Simulation summary

At the r2SCAN level, SrVNiAs2 (space group I-4m2) shows an enthalpy of formation of -0.8 eV per atom.

According to r2SCAN, monoclinic palladium ruthenium fluoride (Pd₂RuF₈) (space group C2/m, no. 12) has an electric field gradient (EFG) V_zz at ruthenium nuclei of 17.5 ×10²¹ V/m², an asymmetry parameter of the electric field gradient at Ru of 0.13, an absolute value of eQV_zz/h at the ruthenium nucleus of 194 MHz and a highest nuclear quadrupole resonance frequency of ruthenium of 58.1 MHz.

According to r2SCAN, monoclinic Cs₂Cu(SeO₄)₂·4H₂O (space group P2₁/c, no. 14) has a conduction-band density-of-states effective mass of 19 m_e, a 300 K effective density of conduction-band states N_C of 2.1e+21 per cm³, an energy distance to the next-lowest conduction band with the same spin orientation of 0.00 eV, an energy of the opposite-spin conduction band minimum above the CBM of 1.94 eV, a valence-band hole effective mass of 21 m_e and a density of states effective mass of holes of 11 m_e.

According to r2SCAN, monoclinic silver phosphide (Ag₂P₇) (space group C2/m, no. 12) has an enthalpy of formation of -0.1 eV per atom.

At the r²SCAN+rVV10 level, monoclinic BO₃Sb (space group Cc, no. 9) shows a C11 of 93.0 GPa, a C12 of 26.9 GPa, a C13 of 17.9 GPa, a C22 of 126 GPa, a C23 of 26.4 GPa and a C33 of 27.1 GPa.

At the HSE06 level, monoclinic aluminum titanium bromide (Al₂TiBr₈) (space group C2/c, no. 15) shows a theoretical smallest direct band-gap energy E_g,dir of 3.03 eV.

According to r2SCAN, orthorhombic ordered RuGa₀.₇₅Al₀.₂₅ (space group Pmmm, no. 47) has a reflectance dip wavelength of 580 nm and a minimum reflectance of the dip of 23 %.

At the r2SCAN level, ZrPd6Au (space group P4/mmm) shows an enthalpy of formation of -0.5 eV per atom.

At the r2SCAN level, La3PdPt2Sn3 (space group P-62m) shows a Bader partial charge averaged over La sites of 1.51 e, a Bader partial charge averaged over Pd sites of -0.95 e, a Bader partial charge averaged over Pt sites of -1.56 e and a Bader partial charge averaged over Sn sites of -0.16 e.

At the r2SCAN level, monoclinic intermetallic VFe₂Pt₂ (space group C2/m, no. 12) shows a shear modulus μ of 75.5 GPa, a Young's modulus (Y) of 200 GPa, a Poisson coefficient of 0.33, a volumetric mass density of 13.2 g/cc, a bulk modulus of 193 GPa and an A_U of 1.6.

At the r2SCAN level, Sc4IrGa3 (space group Pmm2) shows an optical dielectric constant (real part, 633 nm) of -3.2 and an Im(ε) at 633 nm of 16.

According to r2SCAN, MgSi2B12 (space group Pnma) has a C44 of 173 GPa, a C55 of 126 GPa and a C66 of 117 GPa.